Al4 Cu2 Rh1 (Cmmm); r²SCAN; lattice parameter a: 6.078 Å; b-axis lattice constant: 8.093 Å; c-axis lattice parameter: 4.051 Å; theoretical density: 5.631 g/cm³; mean nearest-neighbor separation: 2.527 Å
In1 Te2 Ti1 (P4/mmm); GGA-PBEsol; DOS within ~0.2 eV of EF: 0.978 states/eV per atom; average Fermi velocity: 3.528 10⁵ m/s; spin polarization ratio near the Fermi energy: 59.41 %; maximum local spin moment: 1.403 Bohr magnetons
ordered Mg₀.₁₂₅Zn₀.₈₇₅O (Cm), -0.8% isotropic strain within the (100) plane; r²SCAN; calculated direct band gap: 1.525 eV
NiCuAl (Imma), at 4.5 GPa; rVV10; DOS within ~0.2 eV of EF: 0.509 states/eV per atom
Na3VTe4 (P-43m), on the lattice of Ag3VTe4; GGA-PBEsol; hole effective mass mh* harmonically averaged over directions: 1.083 m_e
Ag3 Cr1 (Pm3̄m); r²SCAN; elastic stiffness constant C12: 86.04 GPa; elastic stiffness constant C44: 47.44 GPa; maximum local spin moment: 4.101 Bohr magnetons; Poisson's ratio (Voigt–Reuss–Hill average): 0.352; longitudinal acoustic velocity (polycrystalline average): 3.949 km/s; transverse wave speed cT in a polycrystalline solid: 1.889 km/s
Co2 Cu1 In2 (I4/mmm), -1.2% uniaxial strain parallel to [100]; PBEsol+DMFT; calculated VBM–CBM gap: 0.00 eV
Mg1 Mo5 Se8 (F4̄3m); r²SCAN (remark: doubtful); electron effective mass m*: 0.94 m_e
Pb3SiC (Cm); r²SCAN; DOS within ~0.2 eV of EF: 0.234 states/eV per atom
VCuTe2 (P21/m), spins 90° spiral; LDA; calculated VBM–CBM gap: 0.00 eV
infinite-layer SrCuO2 (P4/mmm), -1.5% uniaxial strain along [001]; HSE; DOS within ~0.2 eV of EF: 0.141 states/eV per atom; energy difference ΔE with respect to the unstrained lattice: 1.568 meV/atom; longitudinal stress in uniaxial tension (+) or compression (−): -2.595 GPa
ScGa2AlN4 (Pmm2); HSE; lattice parameter a: 3.221 Å; b-axis lattice constant: 6.534 Å; c-axis lattice parameter: 4.503 Å; theoretical density: 4.686 g/cm³; mean nearest-neighbor separation: 1.937 Å